Simulation summary

one Ni atom on suspended single-layer 1H-MoS2 with two adjacent S2 double vacancies, each an empty column, at the transition state for passing through | r2SCAN+rVV10 | deformation energy, E_def, of the 2D sheet 2.60 eV
single zirconium adatom on suspended monolayer NbS2 (1H polytype) without defects, at the transition state for passing through | rev-vdW-DF2 | deformation energy, E_def, of the 2D sheet 6.39 eV
one ruthenium atom on an unsupported, defect-free monolayer of 1T-HfSe2, at the transition state for passing through | r2SCAN+rVV10 | deformation energy, E_def, of the 2D sheet 2.20 eV
one Cu atom on a perfect InSe monolayer without a substrate, at the transition state for passing through | r2SCAN+rVV10 | deformation energy, E_def, of the 2D sheet 0.58 eV
one Ru atom on free-standing monolayer 1T-PtS2 with two S vacancies, one in each face and as close as they can be, at the transition state for passing through | r2SCAN+rVV10 | deformation energy, E_def, of the 2D sheet 1.74 eV
single Ta atom on suspended single-layer 1T-PtSe2 with one V_Se in the top face, at the transition state for passing through | r2SCAN+rVV10 | deformation energy, E_def, of the 2D sheet 1.91 eV
one Mn atom on free-standing monolayer 1H-MoTe2 with one Te vacancy in the upper face, at the transition state for passing through | r2SCAN+rVV10 (remark: the path didn't fully converge) | deformation energy, E_def, of the 2D sheet 1.82 eV
lone Ca atom on a substrate-free h-BN monolayer with a four-atom hole left by taking out one B and its three nearest neighbours, at the transition state for passing through | r2SCAN+rVV10 | deformation energy, E_def, of the 2D sheet 0.44 eV